DFT results

Q: What does DFT-PBEsol give for hexagonal Ca2Y3Ge3 (space group P63/mcm, No. 193)?
A: The ρ is 4.69 g cm⁻³, the energy above the convex hull of competing phases is 41 meV per atom and the DOS at E_F is 0.35 per eV per atom.

Q: What does DFT (r2SCAN) give for CuCr2N3 (space group R-3m)?
A: The ρ is 5.83 g cm⁻³, the energy above the convex hull of competing phases is 259 meV per atom, the cohesive energy E_c is 4.52 eV per atom and the DOS at E_F is 0.55 per eV per atom.

Task: estimate the DFT (r2SCAN) result for tetragonal GeSi3O8 (space group P-4, No. 81).
Answer: ρ 2.09 g cm⁻³, energy above the convex hull of competing phases 44 meV per atom and cohesive energy E_c 6.06 eV per atom

Q: What does r²SCAN+rVV10 give for orthorhombic Cs2WO(O2)F4 (space group Cmc21, No. 36)?
A: The ρ is 5.06 g cm⁻³ and the cohesive energy E_c is 4.79 eV per atom.

Q: What does DFT (r2SCAN) give for orthorhombic Ti2TaMo2Ru2 (space group Pnma, No. 62)?
A: The ρ is 10.39 g cm⁻³, the energy above the convex hull of competing phases is 35 meV per atom, the cohesive energy E_c is 6.40 eV per atom and the DOS at E_F is 0.26 per eV per atom.

Task: estimate the DFT-PBEsol result for hexagonal Ti6InGa (space group P-6m2, No. 187).
Answer: ρ 5.89 g cm⁻³, energy above the convex hull of competing phases 18 meV per atom and DOS at E_F 0.71 per eV per atom

Task: estimate the DFT-PBEsol result for orthorhombic Ho2Pt (space group Pnma, No. 62).
Answer: ρ 12.35 g cm⁻³ and DOS at E_F 0.91 per eV per atom

Q: What does r²SCAN+rVV10 give for trigonal Sr4Sn5As6 (space group P3m1, No. 156)?
A: The ρ is 5.38 g cm⁻³, the energy above the convex hull of competing phases is 73 meV per atom, the cohesive energy E_c is 3.64 eV per atom and the DOS at E_F is 0.20 per eV per atom.